Relaxed structures from a DFT study of a free-standing (101) film of 6 cation layers cut from tetragonal (P42/nmc) ZrO2; indexed on a 3.6 × 3.6 × 5.2 Å cell, bare, doped with 2 Lu for Zr and 1 O vacancy per 45 Å² cell

They can include metastable forms, forms that only their symmetry keeps from distorting, and reference structures, such as a clean host or a free molecule. Many lattices were held, and may come from another functional. Learned potentials proposed many of the starting structures, and made any amorphous part.

A film (2 Lu, 47 O and 22 Zr atoms), relaxed in r2SCAN+rVV10:
71
Lattice="7.1895 0 0 3.5947 6.3247 0 0 0 30.5" pbc="T T F"
O 3.489 0.272 6.999
O 7.075 0.271 6.995
O 5.333 3.769 7.202
O 8.927 3.767 7.201
Zr 3.527 4.717 7.818
Zr 7.122 4.716 7.819
Zr 1.781 1.461 7.936
Zr 5.375 1.455 7.937
O 3.55 2.347 8.503
O 7.146 2.344 8.503
O 5.307 5.908 8.752
O 8.904 5.904 8.756
O 3.522 4.498 9.906
O 7.113 4.498 9.906
O 1.75 1.714 10.16
O 5.343 1.715 10.158
Zr 3.547 2.612 10.754
Zr 7.142 2.61 10.757
Zr 5.335 5.737 10.809
Zr 8.931 5.733 10.815
O 3.539 0.287 11.391
O 7.132 0.289 11.387
O 5.325 3.84 11.655
O 8.918 3.842 11.661
O 3.535 2.415 12.847
O 7.122 2.413 12.85
O 5.332 5.983 13.139
O 8.927 5.986 13.153
Zr 3.53 0.539 13.723
Zr 7.133 0.536 13.731
Zr 5.329 3.68 13.732
Zr 8.926 3.683 13.752
O 3.539 4.536 14.333
O 7.121 4.539 14.334
O 1.736 1.801 14.613
O 5.326 1.806 14.626
O 3.496 0.361 15.798
O 7.164 0.357 15.796
O 5.331 3.934 16.125
O 8.92 3.934 16.082
Zr 1.733 1.608 16.687
Zr 5.32 1.679 16.697
Zr 3.528 4.804 16.699
Zr 7.13 4.811 16.673
O 3.508 2.489 17.304
O 7.144 2.483 17.319
O 8.928 6.075 17.475
O 5.317 6.102 17.638
O 7.182 4.663 18.748
O 3.467 4.646 18.77
O 5.323 1.83 19.018
O 1.729 1.861 19.251
Zr 8.913 5.908 19.507
Zr 3.556 2.767 19.742
Zr 7.089 2.786 19.662
Zr 5.331 5.934 19.785
O 3.642 0.408 20.412
O 5.341 3.948 20.386
O 6.991 0.387 20.452
O 8.909 4.202 20.649
O 7.151 2.646 21.703
O 3.521 2.679 21.776
O 5.313 5.96 21.912
Lu 5.373 3.81 22.501
Zr 7.21 0.702 22.643
Lu 3.446 0.668 22.691
Zr 8.896 3.714 22.66
O 5.416 1.408 23.241
O 7.322 4.835 23.239
O 3.22 5.002 23.189
O 1.637 1.755 23.505

A film (2 Lu, 47 O and 22 Zr atoms), relaxed in r2SCAN+rVV10:
71
Lattice="7.1895 0 0 3.5947 6.3247 0 0 0 30.5" pbc="T T F"
O 3.588 0.238 6.987
O 7.201 0.239 6.99
O 5.419 3.73 7.194
O 9.015 3.74 7.188
Zr 3.617 4.683 7.809
Zr 7.215 4.683 7.809
Zr 1.845 1.412 7.923
Zr 5.44 1.433 7.929
O 3.627 2.31 8.493
O 7.227 2.312 8.492
O 5.41 5.868 8.748
O 9.002 5.874 8.741
O 3.615 4.464 9.896
O 7.214 4.463 9.897
O 5.426 1.684 10.145
O 1.83 1.676 10.152
Zr 3.626 2.576 10.745
Zr 7.225 2.576 10.745
Zr 5.42 5.702 10.807
Zr 9.015 5.698 10.799
O 3.628 0.255 11.379
O 7.214 0.253 11.38
O 5.417 3.803 11.647
O 9.013 3.807 11.649
O 3.62 2.38 12.84
O 7.22 2.38 12.84
O 9.015 5.942 13.147
O 5.422 5.952 13.129
Zr 3.624 0.503 13.721
Zr 7.218 0.503 13.72
Zr 5.421 3.637 13.725
Zr 9.016 3.651 13.739
O 3.635 4.501 14.329
O 7.207 4.5 14.33
O 1.825 1.76 14.602
O 5.421 1.774 14.615
O 3.62 0.325 15.789
O 7.221 0.325 15.789
O 5.421 3.877 16.125
O 9.016 3.899 16.061
Zr 1.826 1.592 16.661
Zr 5.42 1.633 16.711
Zr 3.624 4.766 16.672
Zr 7.219 4.765 16.671
O 3.585 2.453 17.311
O 7.256 2.453 17.31
O 9.015 6.007 17.49
O 5.42 6.067 17.563
O 3.642 4.626 18.761
O 7.199 4.626 18.76
O 5.421 1.802 18.991
O 1.826 1.749 19.273
Zr 9.014 5.829 19.516
Zr 3.648 2.715 19.743
Zr 7.194 2.716 19.743
Zr 5.419 5.838 19.671
O 3.789 0.35 20.447
O 7.051 0.35 20.447
O 5.421 3.886 20.407
O 9.014 4.079 20.566
O 3.635 2.589 21.79
O 7.205 2.589 21.79
O 5.42 5.969 21.778
Lu 5.42 3.904 22.505
Zr 3.515 0.586 22.63
Zr 7.325 0.586 22.63
Lu 9.015 3.641 22.681
O 5.42 1.072 23.188
O 3.519 4.932 23.204
O 7.321 4.932 23.205
O 1.826 1.525 23.513

A film (2 Lu, 47 O and 22 Zr atoms), relaxed in r2SCAN+rVV10:
71
Lattice="7.1895 0 0 3.5947 6.3247 0 0 0 30.6" pbc="T T F"
O 3.776 0.998 6.991
O 9.173 4.057 7.049
O 7.205 0.574 7.284
O 5.412 3.759 7.296
Zr 5.44 1.7 7.907
Zr 3.649 4.874 7.892
Zr 1.997 1.584 7.986
Zr 7.357 4.697 8.005
O 7.507 2.789 8.591
O 5.757 5.993 8.584
O 3.501 2.737 8.834
O 8.851 5.918 8.795
O 5.599 1.809 9.99
O 3.794 5.017 9.95
O 7.123 4.677 10.242
O 1.731 1.531 10.253
Zr 5.472 5.84 10.843
Zr 3.672 2.659 10.883
Zr 7.271 2.666 10.857
Zr 9.065 5.839 10.852
O 3.826 0.665 11.461
O 9.233 3.846 11.458
O 7.06 0.519 11.736
O 5.251 3.697 11.734
O 7.381 2.781 12.935
O 5.576 5.959 12.929
O 3.44 2.542 13.232
O 8.84 5.721 13.221
Zr 3.603 0.541 13.825
Zr 7.201 0.514 13.805
Zr 5.396 3.686 13.817
Zr 8.999 3.727 13.817
O 5.573 1.689 14.416
O 3.775 4.856 14.405
O 1.61 1.475 14.719
O 6.996 4.657 14.685
O 3.753 0.553 15.904
O 9.097 3.828 15.87
O 6.955 0.38 16.215
O 5.183 3.563 16.167
Zr 1.706 1.471 16.778
Zr 5.334 1.582 16.751
Zr 3.528 4.71 16.825
Zr 7.159 4.689 16.757
O 7.31 2.699 17.394
O 5.507 5.82 17.396
O 3.332 2.499 17.545
O 8.736 5.561 17.759
O 5.397 1.654 18.807
O 3.699 4.67 18.905
O 1.57 1.403 19.1
O 6.903 4.527 19.358
Zr 3.487 2.484 19.59
Zr 7.043 2.484 19.762
Zr 5.265 5.748 19.841
Zr 8.867 5.598 19.889
O 6.931 0.381 20.466
O 3.611 0.585 20.49
O 9.133 3.557 20.539
O 4.921 3.266 20.786
O 7.134 2.581 21.805
O 5.301 5.646 21.869
O 8.853 5.596 22.016
Lu 7.061 0.506 22.588
Lu 3.494 0.274 22.776
Zr 5.342 3.543 22.775
Zr 8.776 3.593 22.753
O 1.846 1.627 23.289
O 5.193 1.601 23.344
O 3.493 4.164 23.351
O 7.063 4.479 23.609

A film (2 Lu, 47 O and 22 Zr atoms), relaxed in r2SCAN+rVV10:
71
Lattice="7.1895 0 0 3.5947 6.3247 0 0 0 30.4" pbc="T T F"
O 3.532 0.243 6.987
O 7.105 0.238 6.976
O 5.373 3.744 7.18
O 8.96 3.73 7.188
Zr 3.565 4.686 7.804
Zr 7.156 4.683 7.8
Zr 1.819 1.438 7.926
Zr 5.409 1.412 7.915
O 3.592 2.322 8.48
O 7.178 2.307 8.494
O 5.34 5.877 8.735
O 8.946 5.869 8.741
O 3.558 4.466 9.897
O 7.152 4.468 9.885
O 1.793 1.689 10.138
O 5.374 1.675 10.146
Zr 3.588 2.58 10.74
Zr 7.175 2.578 10.737
Zr 5.374 5.698 10.793
Zr 8.967 5.705 10.801
O 3.569 0.248 11.389
O 7.176 0.268 11.359
O 5.373 3.81 11.641
O 8.947 3.804 11.642
O 3.584 2.387 12.824
O 7.152 2.385 12.846
O 5.356 5.935 13.139
O 8.978 5.953 13.118
Zr 3.569 0.502 13.717
Zr 7.168 0.508 13.698
Zr 5.37 3.649 13.74
Zr 8.96 3.643 13.719
O 7.181 4.528 14.296
O 3.556 4.485 14.362
O 1.806 1.77 14.586
O 5.338 1.751 14.602
O 7.183 0.35 15.748
O 3.551 0.323 15.812
O 8.932 3.848 16.116
O 5.4 3.889 16.052
Zr 1.772 1.615 16.678
Zr 5.377 1.574 16.661
Zr 3.566 4.77 16.654
Zr 7.167 4.766 16.683
O 3.604 2.482 17.281
O 7.138 2.415 17.365
O 5.285 6.002 17.47
O 9.039 6.026 17.5
O 3.641 4.582 18.795
O 7.106 4.7 18.752
O 1.872 1.688 18.996
O 5.265 1.728 19.274
Zr 5.368 5.823 19.499
Zr 3.532 2.702 19.66
Lu 7.186 2.68 19.68
Lu 8.927 5.869 19.651
O 8.963 3.846 20.449
O 3.341 0.255 20.643
O 7.363 0.336 20.572
O 5.376 4.045 20.711
O 3.46 2.575 21.862
O 7.302 2.588 21.975
O 8.977 5.847 21.994
Zr 8.975 3.87 22.406
Zr 3.629 0.561 22.63
Zr 7.109 0.586 22.604
Zr 5.385 3.611 22.659
O 3.751 4.784 23.213
O 7 4.808 23.231
O 1.778 0.898 23.343
O 5.357 1.626 23.424

A film (2 Lu, 47 O and 22 Zr atoms), relaxed in r2SCAN+rVV10:
71
Lattice="7.1895 0 0 3.5947 6.3247 0 0 0 30.4" pbc="T T F"
O 3.6 0.299 6.987
O 7.207 0.298 6.979
O 5.393 3.789 7.185
O 8.981 3.799 7.179
Zr 3.593 4.742 7.802
Zr 7.192 4.74 7.798
Zr 1.785 1.471 7.917
Zr 5.377 1.489 7.924
O 3.583 2.377 8.478
O 7.186 2.365 8.493
O 5.389 5.926 8.738
O 8.995 5.929 8.735
O 3.597 4.522 9.895
O 7.188 4.525 9.884
O 1.797 1.73 10.143
O 5.378 1.743 10.135
Zr 3.584 2.635 10.737
Zr 7.186 2.634 10.734
Zr 5.388 5.758 10.798
Zr 8.981 5.752 10.792
O 3.596 0.303 11.387
O 7.179 0.323 11.357
O 5.4 3.856 11.64
O 8.972 3.863 11.638
O 3.575 2.442 12.821
O 7.197 2.439 12.844
O 5.375 6.006 13.114
O 8.996 5.988 13.136
Zr 3.594 0.556 13.713
Zr 7.185 0.561 13.695
Zr 5.391 3.696 13.717
Zr 8.982 3.701 13.738
O 7.171 4.582 14.293
O 3.606 4.538 14.36
O 1.822 1.803 14.599
O 5.353 1.823 14.583
O 7.166 0.403 15.744
O 3.61 0.376 15.809
O 8.952 3.941 16.048
O 5.419 3.9 16.112
Zr 1.785 1.626 16.657
Zr 5.39 1.667 16.674
Zr 3.597 4.823 16.651
Zr 7.185 4.819 16.679
O 3.558 2.534 17.278
O 7.214 2.468 17.361
O 5.31 6.078 17.496
O 9.064 6.054 17.466
O 7.244 4.752 18.748
O 3.519 4.634 18.792
O 5.289 1.74 18.992
O 1.896 1.781 19.271
Zr 8.983 5.875 19.495
Lu 5.423 5.921 19.648
Lu 7.164 2.733 19.676
Zr 3.629 2.754 19.656
O 5.387 3.898 20.445
O 3.82 0.308 20.638
O 6.987 0.389 20.568
O 8.972 4.098 20.708
O 3.7 2.627 21.858
O 7.048 2.64 21.971
O 5.373 5.9 21.99
Zr 5.373 3.923 22.403
Zr 3.53 0.614 22.626
Zr 7.24 0.639 22.6
Zr 8.963 3.664 22.656
O 3.41 4.836 23.209
O 7.349 4.86 23.228
O 5.382 0.949 23.339
O 1.802 1.678 23.421

A film (2 Lu, 47 O and 22 Zr atoms), relaxed in r2SCAN+rVV10:
71
Lattice="7.1895 0 0 3.5947 6.3247 0 0 0 30.4" pbc="T T F"
O 3.523 0.276 6.979
O 7.128 0.279 6.982
O 5.355 3.768 7.184
O 8.951 3.778 7.18
Zr 3.552 4.721 7.8
Zr 7.149 4.722 7.8
Zr 1.786 1.453 7.917
Zr 5.382 1.469 7.92
O 3.564 2.349 8.485
O 7.165 2.351 8.485
O 5.341 5.907 8.738
O 8.935 5.911 8.733
O 3.55 4.502 9.888
O 7.142 4.503 9.889
O 1.767 1.714 10.143
O 5.363 1.722 10.135
Zr 3.564 2.614 10.735
Zr 7.161 2.615 10.736
Zr 5.357 5.737 10.801
Zr 8.951 5.737 10.789
O 3.565 0.293 11.371
O 7.148 0.293 11.371
O 5.349 3.839 11.641
O 8.944 3.844 11.635
O 3.551 2.419 12.832
O 7.153 2.419 12.833
O 5.355 5.99 13.116
O 8.95 5.973 13.136
Zr 3.559 0.539 13.71
Zr 7.151 0.539 13.709
Zr 5.354 3.667 13.723
Zr 8.949 3.69 13.725
O 3.568 4.544 14.321
O 7.139 4.544 14.321
O 1.758 1.792 14.582
O 5.352 1.799 14.604
O 3.54 0.372 15.785
O 7.166 0.372 15.784
O 8.948 3.908 16.033
O 5.353 3.899 16.11
Zr 1.758 1.63 16.631
Zr 5.352 1.656 16.717
Zr 3.551 4.797 16.658
Zr 7.156 4.796 16.658
O 3.514 2.511 17.309
O 7.192 2.51 17.309
O 8.947 5.998 17.428
O 5.352 6.068 17.523
O 3.556 4.749 18.767
O 7.148 4.749 18.767
O 5.352 1.668 18.966
O 1.757 1.628 19.302
Zr 8.947 5.875 19.474
Zr 5.351 5.894 19.59
Lu 3.582 2.716 19.684
Lu 7.122 2.717 19.684
O 5.352 3.932 20.437
O 3.744 0.294 20.594
O 6.96 0.293 20.594
O 8.947 4.055 20.681
O 3.711 2.605 21.949
O 6.994 2.606 21.949
O 5.352 5.908 21.95
Zr 5.352 3.93 22.405
Zr 3.497 0.613 22.613
Zr 7.206 0.613 22.613
Zr 8.946 3.644 22.637
O 3.398 4.826 23.204
O 7.306 4.826 23.205
O 5.352 0.862 23.343
O 1.757 1.663 23.421

A film (2 Lu, 47 O and 22 Zr atoms), relaxed in r2SCAN+rVV10:
71
Lattice="7.1895 0 0 3.5947 6.3247 0 0 0 30.6" pbc="T T F"
O 7.169 1.12 7.003
O 3.604 0.518 7.309
O 5.506 3.794 7.265
O 8.851 3.803 7.258
Zr 1.675 1.641 8.036
Zr 5.477 1.625 8.036
Zr 3.588 4.602 7.957
Zr 7.18 4.906 7.962
O 3.58 2.71 8.591
O 5.09 5.937 8.606
O 9.278 5.928 8.64
O 7.18 2.665 9.002
O 7.179 5.236 10.047
O 2.042 1.476 10.239
O 3.604 4.649 10.161
O 5.126 1.483 10.262
Zr 9.077 5.736 10.831
Zr 5.297 5.757 10.813
Zr 3.577 2.707 10.879
Zr 7.168 2.541 11.061
O 7.172 0.507 11.416
O 8.868 3.72 11.517
O 5.493 3.741 11.61
O 3.621 2.268 12.832
O 5.652 6.137 12.787
O 8.783 6.004 12.892
O 7.178 2.489 13.106
Lu 7.234 0.459 13.83
Lu 8.955 3.632 13.843
Zr 5.43 3.56 13.886
Zr 3.599 0.48 14.001
O 3.709 4.6 14.187
O 7.075 4.651 14.504
O 5.321 1.693 14.733
O 1.866 1.603 14.76
O 7.123 0.277 15.996
O 3.675 0.303 16.056
O 9.013 3.906 16.115
O 5.355 3.812 16.194
Zr 1.792 1.511 16.819
Zr 3.586 4.734 16.843
Zr 7.186 4.689 16.812
Zr 5.397 1.51 16.862
O 3.554 2.427 17.444
O 7.222 2.46 17.386
O 5.404 5.954 17.683
O 8.99 5.932 17.757
O 7.16 4.544 18.919
O 3.643 4.553 18.915
O 5.402 1.795 19.123
O 1.775 1.727 19.196
Zr 3.582 2.639 19.727
Zr 7.188 2.653 19.767
Zr 5.386 5.773 19.807
Zr 8.96 5.757 19.821
O 7.149 0.329 20.421
O 3.601 0.365 20.394
O 8.998 3.87 20.631
O 5.421 3.873 20.677
O 3.6 2.491 21.795
O 7.25 2.456 21.824
O 5.384 6.056 22.043
O 8.952 5.992 22.081
Zr 7.122 0.549 22.615
Zr 3.549 0.643 22.639
Zr 5.411 3.67 22.748
Zr 8.99 3.651 22.743
O 3.607 4.63 23.354
O 7.179 4.58 23.38
O 5.421 1.766 23.538
O 1.911 1.793 23.597

A film (2 Lu, 47 O and 22 Zr atoms), relaxed in r2SCAN+rVV10:
71
Lattice="7.1895 0 0 3.5947 6.3247 0 0 0 30.6" pbc="T T F"
O 3.26 0.367 7.024
O 7.186 0.484 7.328
O 5.311 3.806 7.336
O 9.041 3.979 7.279
Zr 3.568 4.79 7.944
Zr 7.208 4.89 8.014
Zr 1.838 1.433 8.076
Zr 5.554 1.739 8.147
O 7.251 2.713 8.633
O 3.608 2.43 8.743
O 8.736 6.097 8.845
O 5.494 5.9 8.954
O 3.477 4.756 9.972
O 1.677 1.693 10.271
O 5.569 1.743 10.281
O 7.234 4.669 10.272
Zr 3.586 2.693 10.829
Zr 8.991 5.83 10.944
Zr 7.243 2.766 10.973
Zr 5.404 5.846 11.028
O 3.6 0.604 11.488
O 5.202 3.842 11.644
O 9.161 3.798 11.685
O 7.204 0.356 11.778
O 3.612 2.57 13.094
O 7.187 2.91 13.116
O 5.705 5.706 13.301
O 8.704 5.713 13.279
Zr 5.284 3.661 13.823
Zr 9.115 3.66 13.832
Zr 3.615 0.651 13.865
Lu 7.188 0.534 13.958
O 3.6 4.699 14.455
O 1.809 1.696 14.67
O 5.397 1.696 14.678
O 3.606 0.191 15.853
O 5.621 3.978 15.909
O 8.775 3.972 15.919
O 7.198 0.458 16.1
Zr 1.752 1.532 16.819
Zr 5.45 1.527 16.826
Lu 3.604 4.738 16.759
Zr 7.196 4.766 16.968
O 3.604 2.489 17.21
O 7.195 2.541 17.492
O 5.465 5.987 17.73
O 8.931 5.985 17.732
O 3.602 4.586 18.968
O 7.197 4.601 19.02
O 1.832 1.827 19.118
O 5.374 1.825 19.12
Zr 3.602 2.702 19.766
Zr 7.197 2.662 19.782
Zr 5.396 5.786 19.834
Zr 9.004 5.786 19.836
O 3.604 0.395 20.442
O 7.2 0.43 20.396
O 5.416 3.893 20.685
O 8.975 3.892 20.686
O 3.601 2.528 21.82
O 7.194 2.504 21.856
O 5.384 6.055 22.063
O 9.017 6.057 22.062
Zr 3.611 0.634 22.629
Zr 7.206 0.629 22.647
Zr 5.395 3.692 22.768
Zr 8.998 3.693 22.769
O 3.603 4.638 23.399
O 7.199 4.657 23.373
O 1.822 1.799 23.575
O 5.369 1.8 23.576

A film (2 Lu, 47 O and 22 Zr atoms), relaxed in r2SCAN+rVV10:
71
Lattice="7.1895 0 0 3.5947 6.3247 0 0 0 30.6" pbc="T T F"
O 7.177 1.113 7.012
O 3.587 0.492 7.318
O 5.504 3.779 7.287
O 8.854 3.781 7.282
Zr 3.585 4.569 7.978
Zr 7.181 4.89 7.976
Zr 1.68 1.611 8.054
Zr 5.486 1.609 8.053
O 3.582 2.675 8.61
O 5.074 5.918 8.641
O 9.285 5.915 8.643
O 7.182 2.64 9.019
O 7.18 5.247 10.049
O 3.587 4.614 10.178
O 2.041 1.455 10.28
O 5.131 1.457 10.277
Zr 5.29 5.715 10.836
Zr 9.071 5.714 10.835
Zr 3.586 2.679 10.913
Zr 7.18 2.491 11.071
O 7.18 0.459 11.443
O 5.518 3.712 11.557
O 8.843 3.712 11.555
O 3.586 2.267 12.88
O 5.59 6.087 12.862
O 8.77 6.086 12.861
O 7.181 2.395 13.123
Zr 7.183 0.454 13.923
Lu 5.411 3.582 13.856
Lu 8.95 3.583 13.857
Zr 3.587 0.444 14.034
O 3.585 4.715 14.157
O 7.18 4.666 14.544
O 1.794 1.557 14.768
O 5.38 1.556 14.769
O 7.184 0.244 15.99
O 3.588 0.316 16.106
O 5.338 3.812 16.191
O 9.023 3.813 16.191
Zr 7.18 4.664 16.79
Zr 1.795 1.5 16.867
Zr 5.377 1.501 16.868
Zr 3.586 4.689 16.898
O 7.181 2.421 17.408
O 3.586 2.419 17.483
O 5.362 5.928 17.738
O 9.006 5.929 17.738
O 7.187 4.528 18.923
O 3.591 4.53 18.955
O 1.777 1.741 19.189
O 5.394 1.742 19.19
Zr 3.585 2.617 19.777
Zr 7.18 2.643 19.774
Zr 5.383 5.747 19.834
Zr 8.971 5.747 19.833
O 3.583 0.335 20.423
O 7.177 0.316 20.441
O 5.393 3.855 20.679
O 8.987 3.854 20.678
O 3.6 2.455 21.838
O 7.195 2.455 21.832
O 5.388 6.009 22.085
O 8.966 6.007 22.085
Zr 7.164 0.57 22.643
Zr 3.571 0.584 22.656
Zr 5.393 3.64 22.771
Zr 8.981 3.64 22.771
O 3.589 4.593 23.383
O 7.183 4.581 23.396
O 1.815 1.758 23.588
O 5.409 1.756 23.586

A film (2 Lu, 47 O and 22 Zr atoms), relaxed in r2SCAN+rVV10:
71
Lattice="7.1895 0 0 3.5947 6.3247 0 0 0 30.8" pbc="T T F"
O 9.098 4.143 7.003
O 3.73 0.65 7.22
O 5.36 3.588 7.329
O 7.171 0.519 7.357
Zr 5.412 1.614 7.933
Zr 3.569 4.738 7.999
Zr 1.863 1.363 8.118
Zr 7.383 4.7 8.053
O 7.539 2.753 8.696
O 5.584 5.767 8.688
O 3.369 2.679 8.788
O 8.931 5.739 8.938
O 5.531 1.744 9.965
O 3.746 4.817 10.131
O 1.703 1.373 10.284
O 7.127 4.628 10.332
Zr 3.654 2.58 10.831
Zr 7.214 2.585 10.917
Zr 5.459 5.688 10.945
Zr 9.046 5.69 11.009
O 3.782 0.584 11.508
O 9.143 3.633 11.534
O 5.292 3.552 11.683
O 7.02 0.503 11.798
O 3.562 2.496 13.12
O 5.649 5.658 13.112
O 7.24 2.875 13.165
O 8.667 5.507 13.24
Zr 3.628 0.533 13.797
Zr 9.087 3.527 13.826
Zr 5.289 3.563 13.808
Lu 7.233 0.448 13.951
O 3.576 4.63 14.42
O 5.436 1.612 14.616
O 1.848 1.488 14.681
O 7.506 6.231 15.722
O 5.633 4.103 15.814
O 8.733 3.734 15.956
O 7.209 0.353 16.144
Lu 3.558 4.562 16.661
Zr 5.323 1.258 16.75
Zr 1.625 1.606 16.813
O 3.603 2.327 16.834
Zr 7.158 4.674 17.009
O 6.957 2.495 17.478
O 8.974 5.745 17.778
O 5.733 6.143 17.804
O 4.042 4.243 18.749
O 1.796 2.265 18.953
O 5.137 1.657 19.1
O 7.209 4.522 19.173
Zr 6.996 2.477 19.665
Zr 5.277 5.557 19.761
O 7.167 0.346 19.865
Zr 3.499 2.684 19.931
Zr 8.795 5.905 19.855
O 3.328 0.459 20.474
O 5.447 3.669 20.808
O 9.426 4.211 20.876
O 7.658 2.311 21.638
O 5.354 0.252 21.999
O 5.117 5.919 22.022
O 3.622 2.496 22.098
Zr 3.294 0.471 22.58
Zr 9.006 3.594 22.796
Zr 5.202 3.828 22.837
Zr 7.088 0.802 22.905
O 7.215 4.758 23.182
O 3.424 4.71 23.571
O 1.836 1.632 23.695
O 5.947 2.212 23.797
